Calculated properties

DFT-LDA predicts that Ti2Mo2Rh in I4/mmm has a density of states within about 0.2 eV of the Fermi level of 0.483 states/eV per atom. DFT-LDA gives YSbO3 in R3m a shear modulus (Hill average) of 26.65 GPa, a Young's modulus (Hill average) of 71.75 GPa, a highest zone-centre vibration of the computed cell of 715.4 cm⁻¹, a Poisson's ratio (Hill average) of 0.346, a longitudinal speed of sound in a polycrystal of 4.701 km/s and a transverse speed of sound in a polycrystal of 2.281 km/s. DFT (PBEsol) gives AuGa in P63/mmc (in the unit cell of AuSn) a resistivity times mean free path, ρλ (in the basal plane) of 9.965 10⁻¹⁶ Ω m² and a resistivity times mean free path, ρλ (along c) of 11.27 10⁻¹⁶ Ω m². DFT (r2SCAN) gives CsCo2P2 in I4/mmm (uniaxially strained by +1.6% along [001], zero transverse strain) a density of states within about 0.2 eV of the Fermi level of 0.444 states/eV per atom, an energy relative to the unstrained cell of 1.328 meV/atom and a uniaxial stress, positive in tension of 1.345 GPa. PET-OMAD-S (machine-learned potential) predicts that HgTlAlSeTe3 in P1 has a bulk modulus of 27 GPa. DFT (r2SCAN) predicts that Cs2SeF2Br4 in I4/mmm has a hole mass (harmonic mean over directions) of 1.440 m_e and a highest zone-centre vibration of the computed cell of 449.3 cm⁻¹. optB86b-vdW gives ScInN2 in R-3m (biaxially strained by +1.6% in the (0001) plane) a theoretical smallest direct gap of 2.180 eV. DFT (r2SCAN) gives PtCd5 in P-62m a resistivity times mean free path, ρλ (along c) of 10.58 10⁻¹⁶ Ω m².